{"compound": "Ge(111) with a single hydrogen atom chemisorbed on each first-layer germanium atom", "system": "etch step (*Ge)GeCl3 → *GeCl + GeCl2(g) (GeCl2 leaving), simulation cell of 1.25 nm²", "method": "transition-state theory on HSE06-D3(BJ)//r2SCAN+rVV10 with a ωB97M-V cluster correction", "remark": "r2SCAN+rVV10 missed its lab check on barriers", "log10 rate constant for passage through the transition state (s⁻¹, T = 25 °C)": -7.8, "log10 rate constant for passage through the transition state (s⁻¹, T = 250 °C)": 1.1, "log10 rate constant for passage through the transition state (s⁻¹, T = 600 °C)": 5.8}
{"compound": "clean Si(111)-(2×2) with adatoms", "system": "reaction PCl3(g) → PCl2* + Cl* (dissociative adsorption; PCl2 goes to the Si adatom and Cl to the Si rest atom) at an adatom and the nearest rest atom (bare Si and bare Si), A = 1.54 nm² per surface cell", "method": "transition-state theory on r2SCAN+rVV10", "remark": "this method missed its lab check on barriers", "log10[k(800 °C)/s⁻¹], starting from the adsorbed state": 10.6, "log10[k(1000 °C)/s⁻¹], starting from the adsorbed state": 10.8}
{"compound": "a-Si3N4 surface model with 4.3 NH2 sites and 4.3 NH sites per nm²", "system": "etch step (*N)2(*NH)Si(NH2) + HF(g) + HF(g) → (*N)(*NH)SiF(NH2) + *NH + HF(g) (HF breaking the Si-N back bond (to *N), with a second HF as the proton's relay), at the Si atom initially coordinated to four N atoms at 1.71, 1.71, 1.81 and 1.85 Å, breaking the 1.81 Å bond, 1.16 nm² supercell", "method": "transition-state theory on HSE06-D3(BJ)//r2SCAN+rVV10", "remark": "r2SCAN+rVV10 missed its lab check on barriers; a higher saddle may lie on the way; a proton is already shared or passed in the adsorbed state; its edge-sharing tetrahedra may be unusually reactive; one patch of a glass that a learned potential made; one site of one small amorphous model; the surface is metastable, as it has a lower form", "log base 10 of the per-second reaction rate constant of the adsorbed species at 25 °C": -16.4, "log base 10 of the per-second reaction rate constant of the adsorbed species at 250 °C": -4.0, "log base 10 of the per-second reaction rate constant of the adsorbed species at 600 °C": 2.6}
{"compound": "hydroxylated α-cristobalite SiO2(101) (single silanols, 4.9 OH/nm²)", "system": "reaction O-AlEt(OH)* + H2O → O-Al(OH)2* + C2H6 (co-reactant's ligand exchange; following O-H* + AlEt3 → O-AlEt2* + C2H6 and then O-AlEt2* + H2O → O-AlEt(OH)* + C2H6; the grafted Al is bonded to one O and one OH of the surface), in-plane supercell area of 1.63 nm²", "method": "transition-state theory on HSE06-D3(BJ)//r2SCAN+rVV10", "remark": "r2SCAN+rVV10 missed its lab check on barriers", "base-10 log of the elementary-step rate constant, in s⁻¹, from the adsorbed initial state at 400 °C": 3.0}
{"compound": "hydroxylated monoclinic HfO2(-111), with 2.3 terminal OH and 2.3 bridging OH per nm²", "system": "reaction O-H* + AlMeCl2 → O-AlCl2* + CH4 (first ligand exchange), 1.31 nm² cell", "method": "transition-state theory on RPBE//r2SCAN+rVV10", "remark": "r2SCAN+rVV10 missed its lab check on barriers; a barrierless path may exist", "base-10 log of the elementary-step rate constant, in s⁻¹, from the adsorbed initial state at 100 °C": 3.1, "base-10 log of the elementary-step rate constant, in s⁻¹, from the adsorbed initial state at 200 °C": 5.1, "base-10 log of the elementary-step rate constant, in s⁻¹, from the adsorbed initial state at 300 °C": 6.4, "base-10 log of the elementary-step rate constant, in s⁻¹, from the adsorbed initial state at 400 °C": 7.3}
{"compound": "Si0.5Ge0.5(100)-(2×1), with one H on each dimer atom", "system": "etch step (*Ge)(*GeH)(*Si)Si(OH) + H2O(g) + H2O(g) → (*Ge)(*Si)Si(OH)2 + *GeH2 + H2O(g) (H2O breaking the Si-Ge dimer bond, with a second H2O as the proton's relay), at the Si that starts bonded to O at 1.66, Si at 2.36, Ge at 2.40 and Ge at 2.46 Å, whose 2.46 Å bond breaks, 1.22 nm² cell", "method": "transition-state theory on rev-vdW-DF2//r2SCAN+rVV10", "remark": "r2SCAN+rVV10 missed its lab check on barriers; one random arrangement of the alloy; the saddle may be that of another motion", "log base 10 of the per-second reaction rate constant of the adsorbed species at 25 °C": -2.9, "log base 10 of the per-second reaction rate constant of the adsorbed species at 250 °C": 3.1, "log base 10 of the per-second reaction rate constant of the adsorbed species at 600 °C": 6.3}